Simulation summary

trigonal Al₄TeSe₂S [No. 156] / SevenNet-l3i5+D3(BJ) (machine-learned potential) (remark: without LO-TO splitting) / highest phonon wavenumber at q = 0 (without LO–TO splitting): 512 1/cm
GaInB2As4 [P4/mmm] / LAK (remark: doubtful: it includes the strain energy of another functional's geometry) / formation energy per atom: 0.94 eV atom⁻¹
hexagonal In₂GaAs₃ [No. 186], ε_biax = -0.5% in the (0001) plane / DFT-LDA / volume per atom: 25.6 Å^3/atom
orthorhombic IrMoO₅ [No. 51] / MS2 (remark: doubtful: it includes the strain energy of another functional's geometry) / formation energy per atom: -1.35 eV atom⁻¹